Relaxed structures from a DFT study of interstitial Cu at the As core of the 90° Shockley partial in AlAs (F-43m)

They can include metastable forms and reference structures, such as a clean host or a free molecule. Learned potentials proposed many of the starting structures, and made any amorphous part.

The defect in the dipole's cell (Al288As288Cu, charge +3, net moment 2 μB), relaxed in r2SCAN:
577
Lattice="19.6482 -19.728 0.0167 22.0094 19.728 -0.0284 0 0 16.0645" pbc="T T T"
Al 22.741 -16.023 0.017
As 22.633 -13.565 0.009
Al 18.025 -12.725 0.008
As 10.987 -10.261 0.02
Al 29.517 -6.244 0.013
Al 8.615 -6.132 0.017
As 29.557 -3.784 0.003
As 36.251 -3.754 0.022
As 8.533 -3.666 0.019
Al 3.82 -2.872 0.015
Al 1.119 0.415 0.015
Al 23.529 3.715 -0.011
Al 16.68 3.752 -0.009
As 30.665 6.08 0.05
As 16.741 6.192 0
As 23.635 6.171 -0.003
Al 19.045 7.002 -0.004
Al 25.966 6.985 0.004
As 12.155 9.431 -0.014
As 26.002 9.449 0.002
As 19.062 9.454 0.005
Al 14.457 10.223 0.024
Al 21.365 10.281 -0.004
Al 28.329 10.271 0.014
As 21.324 12.741 -0.007
As 28.306 12.74 -0.003
Al 16.707 13.508 0.009
Al 23.633 13.561 -0.009
As 23.518 16.022 -0.021
Al 18.876 16.835 -0.014
As 3.457 -0.423 0.081
Al 7.989 0.427 0.064
Al 30.677 3.591 0.073
As 14.425 12.67 0.068
Al 31.868 -3.091 0.184
Al 14.073 0.636 0.156
As 32.337 -0.681 0.615
Al 11.518 0.645 1.528
As 34.602 -0.581 1.676
As 12.251 -3.606 1.868
As 28.797 -0.499 1.938
Al 24.367 0.427 1.925
Al 39.354 0.441 1.95
As 10.962 2.981 1.934
As 17.001 -16.842 1.995
Al 19.32 -16.009 2.02
As 19.181 -13.556 2.017
As 26.064 -13.525 1.993
Al 14.521 -12.733 2.018
Al 21.493 -12.736 2.016
As 14.486 -10.264 2.015
As 21.45 -10.279 2.009
As 28.332 -10.273 1.994
Al 23.755 -9.451 2.009
Al 30.647 -9.523 2.005
Al 9.821 -9.411 2.035
Al 16.825 -9.445 2.015
As 30.634 -7.092 2.01
As 16.859 -6.977 2.015
As 23.779 -6.996 2.004
As 9.837 -6.919 2.024
Al 19.198 -6.165 2.008
Al 26.086 -6.195 2.001
Al 12.187 -6.095 1.956
As 5.04 -3.676 2.029
As 19.328 -3.701 2.008
As 26.173 -3.733 1.994
Al 28.477 -2.959 2.01
Al 14.678 -2.855 1.973
Al 21.668 -2.863 1.995
As 15.19 -0.428 2.039
As 22.013 -0.412 1.974
Al 17.507 0.423 1.996
As 4.233 2.865 2.004
As 17.755 2.873 1.998
As 24.7 2.874 1.986
Al 20.07 3.711 1.997
Al 27.07 3.675 1.998
Al 6.487 3.761 1.972
Al 13.237 3.823 1.995
Al 34.33 3.76 1.96
As 27.142 6.141 2.007
As 13.294 6.246 2.002
As 20.174 6.167 2.003
As 34.161 6.182 2.009
Al 29.486 6.944 2.05
Al 8.705 7.021 1.957
Al 15.607 6.997 2.01
Al 22.486 7.001 2.004
As 15.612 9.437 2.027
As 29.515 9.43 2.022
As 22.521 9.462 2.006
Al 17.908 10.261 2.012
Al 24.84 10.286 2.007
As 17.865 12.717 2.015
As 24.814 12.751 2.002
Al 20.16 13.546 2.002
Al 27.135 13.585 2.006
As 20.042 16.009 1.986
Al 22.335 16.844 1.986
As 22.015 19.302 1.991
Al 32.924 -6.314 2.117
Al 35.1 -3.031 2.052
Al 7.363 -2.801 2.059
Al 4.664 0.424 2.059
As 32.854 -3.872 2.25
As 7.06 -0.347 2.184
As 31.838 2.701 2.182
Al 31.04 0.329 2.443
Cu 33.975 1.434 2.747
As 11.818 -0.423 3.732
Al 11.178 -2.809 3.932
As 38.192 -0.426 3.924
Al 27.682 0.408 3.9
As 20.456 -16.855 4.03
Al 22.756 -16.025 4.034
As 15.684 -13.569 4.028
As 22.633 -13.571 4.025
Al 18.019 -12.74 4.026
Al 24.927 -12.741 4.018
As 10.988 -10.271 4.04
As 17.981 -10.279 4.02
As 24.882 -10.292 4.014
Al 20.305 -9.459 4.018
Al 27.182 -9.495 4.006
Al 13.319 -9.411 4.019
As 27.176 -7.058 4.01
As 20.339 -6.998 4.013
As 13.339 -6.923 3.995
Al 29.491 -6.35 4.019
Al 22.654 -6.167 4.01
Al 15.697 -6.135 4.019
Al 8.679 -6.03 4.036
As 29.474 -3.931 4.004
As 15.797 -3.661 4.021
As 22.776 -3.706 4.003
As 8.708 -3.509 4.04
Al 3.804 -2.878 4.028
Al 18.183 -2.865 4.01
Al 25.092 -2.884 4
As 3.483 -0.422 4.034
As 18.541 -0.417 4.04
As 25.381 -0.427 3.972
Al 1.153 0.422 4.007
Al 14.088 0.428 4.037
Al 20.899 0.425 4.002
As 28.227 2.827 4.026
As 14.33 2.881 3.97
As 21.2 2.875 4.002
As 7.559 3.008 4.007
Al 16.633 3.705 4.002
Al 23.536 3.71 3.995
Al 37.878 3.707 3.979
Al 9.838 3.815 3.975
As 9.854 6.248 3.96
As 16.724 6.156 4.014
As 23.645 6.172 4.006
Al 12.151 7.031 4.005
Al 19.029 6.982 4.01
Al 25.975 6.996 4.01
Al 32.974 6.975 4.049
As 19.054 9.437 4.014
As 12.149 9.461 4.013
As 26.021 9.467 4.011
Al 14.465 10.212 4.041
Al 21.358 10.271 4.013
Al 28.352 10.306 4.021
As 21.319 12.732 4.009
As 28.36 12.795 4.009
Al 16.718 13.503 4.029
Al 23.627 13.555 4.007
As 23.507 16.015 3.996
Al 18.892 16.829 3.992
As 36.277 -3.754 4.052
Al 35.898 0.451 4.062
As 35.467 2.922 4.059
As 30.653 6.078 4.076
As 14.445 12.649 4.083
Al 30.643 3.592 4.169
Al 31.683 -3.061 4.266
Al 8.044 0.614 4.286
As 31.179 -0.64 4.793
Al 10.367 0.638 5.38
As 28.866 -0.629 5.773
As 10.977 2.957 5.938
As 16.976 -16.855 6.038
Al 19.302 -16.022 6.038
As 19.172 -13.567 6.037
As 26.064 -13.523 6.041
Al 14.521 -12.723 6.042
Al 21.486 -12.744 6.033
As 14.494 -10.257 6.021
As 21.444 -10.287 6.028
As 28.336 -10.27 6.016
Al 23.749 -9.46 6.02
Al 30.645 -9.501 6.04
Al 9.822 -9.41 6.048
Al 16.829 -9.444 6.026
As 30.639 -7.065 6.048
As 16.865 -6.98 6.015
As 23.768 -7.007 6.02
As 9.838 -6.918 6.041
Al 19.201 -6.167 6.018
Al 26.077 -6.218 6.02
Al 12.185 -6.088 6.021
As 26.145 -3.766 6.016
As 5.015 -3.708 6.029
As 19.33 -3.706 6.01
As 12.246 -3.595 6.02
Al 28.453 -3.049 6.001
Al 21.669 -2.868 6.012
Al 7.325 -2.825 6.035
As 34.813 -0.494 5.968
As 22.005 -0.417 6.01
Al 24.329 0.44 5.993
Al 39.345 0.423 5.969
As 4.225 2.87 6.035
As 17.739 2.867 6.013
As 24.676 2.885 6.009
Al 20.063 3.702 6.01
Al 27.032 3.701 6.01
Al 6.487 3.762 6.039
Al 13.25 3.762 5.962
As 13.291 6.199 5.997
As 20.169 6.16 6.017
As 27.129 6.162 6.024
As 34.195 6.18 6.042
Al 8.709 7.019 5.982
Al 15.597 6.984 6.022
Al 22.485 6.991 6.014
As 15.61 9.426 6.046
As 29.51 9.448 6.033
As 22.518 9.452 6.019
Al 17.91 10.244 6.024
Al 24.836 10.273 6.019
As 17.876 12.697 6.025
As 24.803 12.735 6.014
Al 20.163 13.548 6.018
Al 27.123 13.562 6.012
As 20.045 16.014 6.006
Al 22.339 16.849 6.005
As 22.037 19.311 5.985
Al 32.94 -6.305 6.106
Al 35.131 -2.964 6.056
Al 14.656 -2.836 6.052
As 6.8 -0.417 6.14
As 15.006 -0.38 6.142
Al 4.51 0.415 6.088
Al 17.399 0.424 6.052
Al 34.246 3.729 6.11
Al 29.472 6.968 6.061
As 32.907 -3.862 6.188
As 31.942 2.822 6.193
Al 32.586 0.444 6.485
As 10.35 -0.396 7.698
Al 10.859 -2.82 7.947
As 25.537 -0.42 7.939
Al 27.919 0.417 7.902
Al 35.972 0.396 7.925
Al 9.872 3.793 7.943
As 20.445 -16.858 8.049
As 15.687 -13.557 8.048
As 22.635 -13.563 8.042
Al 18.016 -12.733 8.046
Al 24.92 -12.698 8.034
As 17.979 -10.271 8.038
As 24.895 -10.251 8.03
Al 20.303 -9.453 8.036
Al 27.203 -9.454 8.023
Al 13.323 -9.439 8.034
As 13.365 -6.965 8.008
As 20.337 -6.99 8.031
As 27.223 -7.001 8.029
Al 15.715 -6.163 8.028
Al 22.655 -6.163 8.028
Al 29.532 -6.222 8.049
As 29.597 -3.754 8.042
As 36.284 -3.801 8.039
As 15.845 -3.701 8.021
As 22.781 -3.698 8.022
Al 3.821 -2.873 8.049
Al 18.208 -2.88 8.023
Al 25.103 -2.867 8.015
As 18.564 -0.433 8.015
As 38.276 -0.436 7.987
Al 20.889 0.427 8.007
As 7.636 2.884 8.021
As 21.192 2.877 8.02
As 28.233 2.855 8.001
As 14.357 3.03 8.013
Al 23.526 3.716 8.018
Al 37.81 3.714 8.027
Al 16.681 3.751 8.023
As 9.855 6.224 7.984
As 16.742 6.19 8.031
As 23.633 6.173 8.028
Al 12.158 6.996 8.007
Al 19.046 7.001 8.028
Al 25.964 6.987 8.035
As 12.155 9.429 8.018
As 26 9.45 8.033
As 19.062 9.453 8.035
Al 21.367 10.278 8.029
Al 28.328 10.272 8.043
As 21.325 12.739 8.027
As 28.305 12.741 8.028
Al 16.722 13.478 8.034
Al 23.634 13.56 8.024
As 23.519 16.02 8.015
Al 18.891 16.825 8.019
Al 22.741 -16.022 8.052
As 10.985 -10.265 8.059
Al 8.614 -6.13 8.05
As 8.531 -3.664 8.052
As 3.46 -0.424 8.117
Al 1.123 0.416 8.061
Al 7.989 0.426 8.096
As 35.484 2.833 8.054
Al 30.619 3.633 8.143
As 30.648 6.112 8.072
Al 32.979 6.979 8.052
Al 14.458 10.218 8.055
As 14.431 12.663 8.1
Al 14.073 0.635 8.188
Al 31.913 -3.032 8.254
As 32.47 -0.622 8.767
Al 11.516 0.644 9.56
As 34.765 -0.623 9.796
As 12.251 -3.605 9.9
As 16.99 -16.846 10.046
As 26.065 -13.525 10.025
Al 21.49 -12.737 10.049
As 14.476 -10.284 10.046
As 21.451 -10.279 10.041
As 28.334 -10.272 10.026
Al 16.814 -9.455 10.047
Al 30.648 -9.524 10.036
Al 23.756 -9.449 10.041
As 30.639 -7.093 10.04
As 16.855 -6.985 10.047
As 23.783 -6.993 10.035
Al 19.193 -6.168 10.04
Al 26.091 -6.188 10.032
Al 12.186 -6.094 9.988
As 19.325 -3.703 10.04
As 26.184 -3.725 10.023
Al 14.678 -2.855 10.006
Al 21.664 -2.864 10.026
Al 28.489 -2.941 10.037
As 28.827 -0.48 9.956
As 22.009 -0.413 10.007
Al 17.506 0.423 10.029
Al 24.361 0.428 9.958
Al 39.339 0.431 10.014
As 4.235 2.864 10.037
As 17.756 2.874 10.031
As 24.687 2.876 10.019
As 10.963 2.98 9.966
Al 20.071 3.712 10.031
Al 27.052 3.679 10.032
Al 6.488 3.76 10.004
Al 13.237 3.822 10.027
As 27.137 6.146 10.04
As 34.149 6.082 10.039
As 13.295 6.244 10.034
As 20.173 6.168 10.037
Al 8.706 7.021 9.988
Al 15.608 6.993 10.042
Al 22.487 7 10.038
As 22.521 9.461 10.04
Al 17.91 10.254 10.047
Al 24.84 10.285 10.041
As 24.813 12.75 10.037
Al 20.161 13.545 10.037
Al 27.134 13.583 10.04
As 20.044 16.005 10.028
Al 22.333 16.845 10.023
As 22.009 19.301 10.03
Al 19.304 -16.014 10.055
As 19.18 -13.559 10.05
Al 14.48 -12.763 10.055
Al 9.821 -9.408 10.069
As 9.836 -6.916 10.056
Al 32.93 -6.319 10.148
As 5.039 -3.678 10.064
Al 35.146 -3.055 10.059
Al 7.361 -2.801 10.093
As 15.189 -0.428 10.072
Al 4.663 0.423 10.096
Al 34.194 3.589 10.057
Al 29.479 6.959 10.083
As 15.614 9.432 10.057
As 29.511 9.442 10.054
As 17.869 12.708 10.052
As 7.059 -0.347 10.217
As 31.764 2.776 10.182
As 32.889 -3.883 10.285
Al 31.054 0.409 10.479
As 11.816 -0.423 11.765
Al 27.688 0.408 11.919
Al 35.742 0.419 11.917
Al 24.927 -12.741 12.049
As 24.882 -10.292 12.046
Al 20.304 -9.458 12.048
Al 27.182 -9.496 12.037
Al 13.316 -9.413 12.045
As 27.176 -7.058 12.04
As 20.339 -6.997 12.043
As 13.338 -6.923 12.025
Al 29.491 -6.351 12.046
Al 22.654 -6.166 12.04
Al 15.696 -6.136 12.049
As 29.478 -3.932 12.025
As 22.775 -3.706 12.032
Al 18.183 -2.865 12.043
Al 25.092 -2.882 12.026
Al 11.178 -2.81 11.964
As 25.386 -0.426 11.999
As 38.118 -0.425 11.956
Al 1.145 0.419 12.045
Al 20.898 0.425 12.036
As 14.331 2.881 12.003
As 21.2 2.876 12.037
As 35.464 2.861 12.034
As 7.56 3.007 12.039
Al 16.634 3.705 12.035
Al 23.537 3.71 12.033
Al 37.807 3.705 12.014
Al 9.839 3.814 12.007
As 9.853 6.246 11.991
As 16.724 6.156 12.048
As 23.645 6.172 12.041
Al 12.15 7.028 12.036
Al 19.029 6.983 12.046
Al 25.976 6.995 12.047
Al 32.986 6.962 12.048
As 12.148 9.458 12.043
As 26.021 9.466 12.047
Al 21.357 10.272 12.048
As 21.316 12.732 12.047
As 28.359 12.794 12.044
Al 23.625 13.555 12.042
As 23.504 16.015 12.033
Al 18.881 16.848 12.023
As 20.458 -16.857 12.058
Al 22.755 -16.025 12.064
As 15.684 -13.566 12.054
As 22.634 -13.571 12.056
Al 18.012 -12.739 12.055
As 10.989 -10.278 12.067
As 17.981 -10.279 12.05
Al 8.679 -6.028 12.068
As 36.281 -3.771 12.09
As 15.797 -3.661 12.053
As 8.708 -3.508 12.073
Al 3.801 -2.878 12.063
As 3.478 -0.423 12.069
As 18.54 -0.416 12.073
Al 14.087 0.428 12.07
As 28.21 2.831 12.06
As 30.647 6.105 12.112
As 19.053 9.439 12.054
Al 14.465 10.203 12.072
Al 28.352 10.305 12.058
As 14.45 12.635 12.112
Al 16.72 13.498 12.067
Al 30.612 3.628 12.167
Al 31.689 -3.064 12.277
Al 8.043 0.613 12.318
As 31.163 -0.645 12.782
Al 10.369 0.639 13.415
As 28.866 -0.635 13.795
As 16.979 -16.853 14.045
As 14.495 -10.252 14.05
As 28.334 -10.273 14.047
As 16.866 -6.978 14.046
Al 19.202 -6.165 14.049
Al 26.074 -6.221 14.048
As 26.139 -3.769 14.042
As 19.332 -3.705 14.041
Al 28.447 -3.056 14.018
Al 21.671 -2.867 14.042
As 34.796 -0.474 13.951
As 22.01 -0.417 14.041
Al 24.336 0.439 14.023
Al 39.301 0.418 13.976
As 17.739 2.867 14.047
As 24.682 2.884 14.049
As 10.977 2.958 13.971
Al 20.063 3.702 14.044
Al 13.25 3.763 13.995
As 13.291 6.2 14.03
Al 8.708 7.016 14.013
Al 22.485 6.991 14.049
As 24.804 12.735 14.047
Al 27.123 13.562 14.046
As 20.033 16.02 14.04
Al 22.329 16.853 14.038
As 22.009 19.313 14.016
Al 19.299 -16.023 14.061
As 19.173 -13.566 14.064
As 26.063 -13.524 14.073
Al 14.521 -12.718 14.058
Al 21.485 -12.745 14.063
As 21.443 -10.287 14.058
Al 23.747 -9.461 14.051
Al 30.643 -9.506 14.07
Al 9.823 -9.411 14.072
Al 16.83 -9.441 14.055
As 30.634 -7.071 14.076
As 23.766 -7.008 14.05
As 9.838 -6.919 14.071
Al 32.938 -6.317 14.127
Al 12.186 -6.088 14.052
As 5.015 -3.708 14.062
As 12.247 -3.595 14.052
Al 35.113 -2.942 14.073
Al 7.326 -2.826 14.068
Al 14.656 -2.835 14.084
Al 4.511 0.414 14.119
Al 17.399 0.424 14.085
As 4.226 2.87 14.066
Al 27.041 3.697 14.052
Al 34.281 3.711 14.057
Al 6.488 3.761 14.07
As 20.169 6.16 14.052
As 27.133 6.158 14.063
As 34.202 6.169 14.052
Al 15.597 6.984 14.056
Al 29.476 6.964 14.103
As 15.609 9.426 14.081
As 29.512 9.445 14.074
As 22.518 9.451 14.053
Al 17.906 10.252 14.063
Al 24.836 10.273 14.053
As 17.869 12.706 14.073
Al 20.157 13.555 14.052
As 32.903 -3.88 14.199
As 6.801 -0.417 14.173
As 15.006 -0.379 14.175
As 31.961 2.823 14.174
Al 32.562 0.435 14.446
As 10.35 -0.396 15.732
Al 27.929 0.407 15.931
Al 35.938 0.415 15.91
As 13.366 -6.962 16.04
Al 25.105 -2.87 16.045
Al 10.86 -2.821 15.979
As 18.567 -0.433 16.047
As 25.543 -0.422 15.97
As 38.243 -0.426 16.02
Al 20.893 0.426 16.038
As 28.269 2.844 16.041
As 35.517 2.869 16.04
As 14.356 3.03 16.046
Al 37.846 3.732 16.028
Al 9.871 3.794 15.976
As 9.855 6.226 16.016
Al 12.158 6.998 16.039
Al 32.98 6.987 16.044
As 20.445 -16.858 16.074
As 15.696 -13.542 16.07
Al 24.918 -12.702 16.066
As 17.983 -10.264 16.069
As 24.89 -10.256 16.062
Al 27.197 -9.463 16.054
Al 13.327 -9.435 16.061
Al 20.307 -9.45 16.066
As 20.338 -6.987 16.063
As 27.21 -7.014 16.06
Al 15.717 -6.161 16.059
Al 22.657 -6.163 16.06
As 15.846 -3.699 16.053
As 22.783 -3.698 16.053
Al 18.21 -2.879 16.055
As 7.635 2.884 16.053
As 21.194 2.875 16.053
